Computed values

Calculations on the N–Ca complex (N$_{\mathrm{O}}$–Ca$_{\mathrm{Zr}}$) in monoclinic zirconia (charge +3, on the O site with 3 Zr at 2.05 to 2.16 Å, atom: N with 2 O at 1.26 to 1.30 Å and 2 Zr at 2.47 to 2.73 Å, part of the defect) with DFT (r2SCAN) yield a ground-state Bader charge of N of 0.53 e. Calculations on an N atom (in H7NSi3; bonded to 3 Si) of reacted trisilylamine (split into H7NSi3 (on N) and 2 × H (on Al)) on pristine AlN (10$\bar{1}$0) facet (coverage = 1.08/nm2) with r2SCAN on r2SCAN+rVV10 geometries (remark: other products may be lower) yield a ground-state Bader charge of N of -2.31 e, a N Bader charge (core-hole state, incl. hole charge) of -1.73 e and a ΔN$_{Bader}$ of the adsorbate (core-hole state minus ground state, overestimates charge transfer) of 0.22.